Simulation summary

| Compound | Symmetry | Theory | Wavelength (dip in reflectance) [nm] | Reflectance (dip in reflectance) [%] |
|---|---|---|---|---|
| Ti2Pd2Cu2InAl | P-4m2, no. 115 | DFT-r2SCAN | 520 | 39 |